- polar o-HfO2 with 6.25% of the cations replaced by Ti, zero stress, single Hf30Ti2O64 SQS, homogeneous polarization switching via the tetragonal phase: PBEsol (remark: not checked against measurements) polarisation switching barrier 73.0 meV per formula unit, ΔE between final and initial polarization states, E_final − E_initial, with dopants kept on their original sites 1.9 meV per formula unit, switched charge density along c divided by two (P_s) 54.6 μC cm⁻²
- Pca2₁ Hf0.5Zr0.5O2 with 6.25% Sc on cation sites, compensated by vacancies on 1.56% of O sites, (111) film, -1% biaxial strain, Hf15Zr15Sc2O63 SQS cell, homogeneous polarization switching with polar and spacer layers interchanged: PBEsol (remark: not checked against measurements) polarisation switching barrier 52.1 meV per formula unit, ΔE between final and initial polarization states, E_final − E_initial, with dopants kept on their original sites 16.4 meV per formula unit, switched charge density along c divided by two (P_s) 52.9 μC cm⁻²
- wurtzite AlN with Y on 16.7% of the cation sites, (0001) film at -3% biaxial strain, one quasi-random Al40Y8N48 cell, lowest unconstrained path found for polarization reversal in 48 formula units: r2SCAN+rVV10 (remark: not checked against measurements) polarisation switching barrier 63.7 meV per formula unit
- wurtzite GaN with Sc on 8.33% of the cation sites, (0001) film at -3% biaxial strain, one quasi-random Ga44Sc4N48 cell, uniform polarization reversal through the layered hexagonal structure: LDA (remark: not checked against measurements) polarisation switching barrier 656.8 meV per formula unit, ΔE between final and initial polarization states, E_final − E_initial, with dopants kept on their original sites -0.1 meV per formula unit
- polar o-HfO2 with 75% of the cations replaced by Zr, cell relaxed to zero stress, single Zr24Hf8O64 SQS, lowest-energy polarization inversion path found with no imposed uniformity, 32 f.u.: r2SCAN+rVV10 (remark: not checked against measurements; its saddle is one of uniform reversal) polarisation switching barrier 51.3 meV per formula unit
- polar orthorhombic (Pca21) HfO2 with La on 3.12% of the cation sites and Nb on 3.12% of the cation sites, stress-free, one quasi-random Hf30LaNbO64 cell, lowest unconstrained path found for polarization reversal in 32 formula units: HSE06 on r2SCAN+rVV10 geometries (remark: not checked against measurements) polarisation switching barrier 67.7 meV per formula unit
- wurtzite GaN with La on 8.33% of the cation sites, (0001) film at -1% biaxial strain, one quasi-random Ga44La4N48 cell, lowest unconstrained path found for polarization reversal in 48 formula units: HSE06 on r2SCAN+rVV10 geometries (remark: not checked against measurements) polarisation switching barrier 79.1 meV per formula unit
- wurtzite-structure ZnO with 4.17% cation-site occupancy by scandium and 2.08% charge-compensating metal-site vacancies, zero pressure, single Zn45Sc2O48 SQS realization, uniform (no nucleation or domain walls) switching through the layered hexagonal structure: LDA (remark: not checked against measurements) polarisation switching barrier 92.4 meV per formula unit, ΔE between final and initial polarization states, E_final − E_initial, with dopants kept on their original sites 0.0 meV per formula unit
- Pca2₁ ZrO2 with Y on 6.25% and Nb on 6.25% of the cation sites, (001)-oriented film at 0% epitaxial strain, biaxial, one Zr28Y2Nb2O64 special quasirandom structure, uniform switching through the Pbcm phase, oxygen ions passing through the cation planes: LDA (remark: not checked against measurements) polarisation switching barrier 127.2 meV per formula unit, ΔE between final and initial polarization states, E_final − E_initial, with dopants kept on their original sites 0.2 meV per formula unit, switched charge density along c divided by two (P_s) 66.2 μC cm⁻²
- polar orthorhombic (Pca21) ZrO2 with Gd on 6.25% of the cation sites and compensating vacancies on 1.56% of the O sites, (001) film at -1% biaxial strain, one quasi-random Zr30Gd2O63 cell, uniform polarization reversal with oxygen crossing the cation planes, through Pbcm: PBEsol (remark: not checked against measurements) polarisation switching barrier 145.0 meV per formula unit, ΔE between final and initial polarization states, E_final − E_initial, with dopants kept on their original sites 15.1 meV per formula unit, switched charge density along c divided by two (P_s) 67.6 μC cm⁻²
- polar orthorhombic (Pca21) HfO2 with Ca on 3.12% of the cation sites and compensating vacancies on 1.56% of the O sites, (001) film at -2% biaxial strain, one quasi-random Hf31CaO63 cell, lowest unconstrained path found for polarization reversal in 32 formula units: r2SCAN+rVV10 (remark: not checked against measurements) polarisation switching barrier 30.0 meV per formula unit
- polar orthorhombic (Pca21) Hf0.5Zr0.5O2 with Lu on 12.5% of the cation sites and Nb on 12.5% of the cation sites, stress-free, one quasi-random Hf12Zr12Lu4Nb4O64 cell, uniform polarization reversal with oxygen crossing the cation planes, through Pbcm: r2SCAN+rVV10 (remark: not checked against measurements) polarisation switching barrier 134.1 meV per formula unit, ΔE between final and initial polarization states, E_final − E_initial, with dopants kept on their original sites 0.1 meV per formula unit, switched charge density along c divided by two (P_s) 66.7 μC cm⁻²